Crystal	Space group	Functional	Remark	Formation energy referenced to the R3̄m phases of CoPt₂Al₄ and IrPt₂Al₄ [meV atom⁻¹]
CoIrPt₄Al₈	C2/m	LDA	doubtful: it includes the strain energy of another functional's geometry	3.107